compound  system  theory  remark  result
p(2×2)-O/Ir(111) (0.25 ML, fcc hollow)  C atom (bonded to O, and to Ir of the surface) of intact adsorbed Mo(CO)6, adsorbed at an areal density of 0.98/nm²  r²SCAN ΔSCF on r²SCAN+rVV10 geometries  not checked against measurements; partly dissociated, with a bond stretched by over 18%; at best metastable, as a reacted form is lower; a bond of the surface opens  core-level C 1s binding-energy shift (relative to C bonded to O and Mo in gaseous hexacarbonylmolybdenum, after adding the adsorbate-free surface's work function) -1.53 eV; initial-state part of the C 1s shift (relative to C bonded to O and Mo in gaseous hexacarbonylmolybdenum, after adding the adsorbate-free surface's work function) 1.37 eV; final-state (screening) part of the C 1s shift (relative to C bonded to O and Mo in gaseous hexacarbonylmolybdenum, after adding the adsorbate-free surface's work function) -2.90 eV
dried amorphous SiO2, with strained, exposed Si and 1.4 free OH per nm²  C atom (in C6H16NSi; bonded to H, N and 2 C; one of 2 alike) of reacted SiH3(NiPr2) (split into C6H16NSi (on O) and H (on Si)), coverage 0.69 per nm²  PBEsol ΔSCF on r²SCAN+rVV10 geometries  not checked against measurements; one small patch, and a learned potential made the glass; the surface is metastable, as it has a lower form; other products may be lower  core-level C 1s binding-energy shift (relative to C bonded to H, N and 2 C in gaseous SiH3(NiPr2)) -0.16 eV
bare Mo(110)  C atom (in C2H6Al; bonded to 3 H and Al, and to Mo of the surface) of the adsorbed product of the step AlMe3 → AlMe2* + Me*, coverage 0.89 per nm²  PBEsol ΔSCF on r²SCAN+rVV10 geometries  not checked against measurements; the product may have lower forms  core-level C 1s binding-energy shift (relative to C bonded to 3 H and Al in gaseous AlMe3, after adding the adsorbate-free surface's work function) -1.25 eV
Si(100)-p(2×2) (clean, buckled dimers)  C atom (in C6H16NSi; bonded to 3 H and C; one of 4 alike) of reacted SiH3(NiPr2) (split into C6H16NSi (on Si) and H (on Si)), adsorbed at an areal density of 0.85/nm²  PBEsol ΔSCF on r²SCAN+rVV10 geometries  not checked against measurements; other products may be lower  core-level C 1s binding-energy shift (relative to C bonded to 3 H and C in gaseous SiH3(NiPr2)) 0.04 eV
fluorinated monoclinic HfO2(-111), with 18.3 F per nm²  C atom (bonded to 3 H and N; one of 4 alike) of intact adsorbed SiMe2(NMe2)2, coverage 0.76 per nm²  r²SCAN ΔSCF on r²SCAN+rVV10 geometries  not checked against measurements; the surface is metastable, as it has a lower form; a bond of the surface opens  core-level C 1s binding-energy shift (relative to C bonded to 3 H and N in gaseous SiMe2(NMe2)2) 1.84 eV; initial-state part of the C 1s shift (relative to C bonded to 3 H and N in gaseous SiMe2(NMe2)2) 2.81 eV; final-state (screening) part of the C 1s shift (relative to C bonded to 3 H and N in gaseous SiMe2(NMe2)2) -0.97 eV
bare amorphous Al2O3  C atom (in C2H6Al; bonded to 3 H and Al, and to Al of the surface) of reacted AlMe3 (split into C2H6Al (on Al and O) and CH3 (on Al)), coverage 0.90 per nm²  HSE06 ΔSCF on r²SCAN+rVV10 geometries  not checked against measurements; one small patch, and a learned potential made the glass; other products may be lower  core-level C 1s binding-energy shift (relative to C bonded to 3 H and Al in gaseous AlMe3) 1.17 eV
clean CoSi₂(111) with the surface stacking sequence Si/Co/Si  C atom (in C4H10Ga; bonded to 3 H and C; one of 2 alike) of reacted GaEt3 (split into C4H10Ga (on Co and Si) and C2H5 (on Si)), adsorbed at an areal density of 0.91/nm²  PBEsol ΔSCF on r²SCAN+rVV10 geometries  not checked against measurements; other products may be lower  core-level C 1s binding-energy shift (relative to C bonded to 3 H and C in gaseous GaEt3, after adding the adsorbate-free surface's work function) -1.09 eV
adsorbate-free Ru (0001) facet  C atom (bonded to 2 O and C) of intact adsorbed acetic acid, adsorbed at an areal density of 0.99/nm²  PBEsol ΔSCF on r²SCAN+rVV10 geometries  not checked against measurements  core-level C 1s binding-energy shift (relative to C bonded to 2 O and C in gaseous AcOH, after adding the adsorbate-free surface's work function) -2.49 eV